Computed values

Crystal & Case & Method & Remark & Distance between the fluorine solute and its closest aluminum neighbor [Å] & net Bader charge of the F solute [e] & Volume of the Voronoi polyhedron around the F solute [Å3] \\
\hline
interstitial F at the RuAl(110)/O-terminated α-quartz SiO₂(0001) interface & ground-state solute site, one solute per 1.26 nm² of interface, lattice-matched at 10:6 surface cells with a 0° twist, SiO₂ strained by 1.1% and -1% & DFT-r2SCAN & an idealized interface, with no sites tried inside the SiO2; the partner has distorted; may not be fully relaxed; the host has moments that may be an artifact; the interface was relaxed in a higher electronic state & 1.77 & -0.93 & 14.5 \\